Calculated properties

Calculations on Ca on Ga's site next to a vacancy of N in wurtzite GaN in P63mc (charge +1, spin 1/2, about Cs symmetry, nucleus: Ga with 4 N at 1.92 to 1.98 Å, 3.02 Å from the atom with the most spin, mean of 2 alike) with HSE06 yield a ⁶⁹Ga quadrupole coupling constant of 12.3 MHz, an asymmetry parameter of the electric-field-gradient (EFG) tensor of 0.66, a spin-up minus spin-down electron count in the atom's Voronoi cell of 0.004 electrons, a spin-up minus spin-down s occupation in the atom's PAW sphere of 0.001 electrons, a local p-channel spin population (PAW-sphere projection) of 0.002 electrons and a Nd↑ − Nd↓ in the atom's PAW sphere of 0.001 electrons.
With PBEsol on HSE06 geometries, we obtain for substitutional S on the O site in beta-Ga2O3 in #12 (charge +1, spin 1/2, on the O site with 3 Ga at a mean 1.91 Å, about C1 symmetry, nucleus: Ga with 3 O at 1.80 to 1.83 Å and 1 S at 2.22 Å, 2.22 Å from the atom with the most spin) (remark: this charge is never the stable one) a ⁶⁹Ga quadrupole coupling constant of 27.3 MHz and a spin-up minus spin-down electron count in the atom's Voronoi cell of 0.001 electrons.